{"formula": "SnSi4C5", "sg": "#156", "case": "neutral Va(Si) defect (site 3 of 4), 30-atom supercell", "xc": "BLYP", "remark": "doubtful: the moment doesn't fit the electron count, so bands are partly filled on this k-mesh", "net spin moment of the cell [μB]": 0.725, "largest spin moment on one atom [μB]": 0.113}
{"formula": "Ga4Al2P5As", "sg": "#25", "case": "neutral Ga(P) defect (site 2 of 5), 48-atom supercell", "xc": "r²SCAN", "remark": "doubtful: the moment doesn't fit the electron count, so bands are partly filled on this k-mesh", "net spin moment of the cell [μB]": 1.322, "largest spin moment on one atom [μB]": 0.129}